Simulation summary

Compound & Space group & System & Functional & Shear modulus [GPa] & Elastic modulus (E) [GPa] \\
\hline
V$_4$O$_5$ & #87 & - & r2SCAN+U & 106 & 266 \\
Zn$_2$FeScO$_5$ & #194 & - & r2SCAN+U & 58 & 156 \\
stannite Cu$_2$CdGeTe$_4$ & - & - & r2SCAN+rVV10 & 23 & 59 \\
Cr2MnC & Pnma & - & r²SCAN & 143 & 346 \\
Cs$_2$BiCu$_3$F$_{11}$ & #8 & - & r2SCAN+U & 15 & 40 \\
Th$_4$Mn$_2$Ni$_8$Be$_3$Si$_3$As$_4$N$_4$ & #139 & - & r²SCAN & 59 & 151 \\
DyV$_8$O$_{12}$ & #15 & - & r2SCAN+U & 60 & 163 \\
Sr$_2$SnGe & #38 & - & r2SCAN+rVV10 & 28 & 68 \\
HfTe$_2$ & #186 & - & r2SCAN+rVV10 & 17 & 42 \\
BaAl(BO$_3$)F$_2$ & #190 & - & r²SCAN & 43 & 109 \\
MgCoRh2 & Fm-3m & - & r²SCAN & 75 & 196 \\
Li$_2$Co(PO$_4$)F & #62 & - & r2SCAN+U & 51 & 130 \\
MgSn2As2 & R-3m & - & r²SCAN & 31 & 77 \\
Na$_2$CoO$_3$ & #36 & - & r²SCAN & 23 & 60 \\
TiCrB$_3$ & #63 & non-spin-polarized & r²SCAN & 245 & 571 \\
Ba$_2$Sm$_2$Mn$_4$O$_{11}$ & #72 & - & r²SCAN & 83 & 207 \\